Simulation summary

MS-B86bl gives Al1 Ta1 W4 (Cmmm) a density of states within about 0.2 eV of the Fermi level of 0.889 states/eV per atom.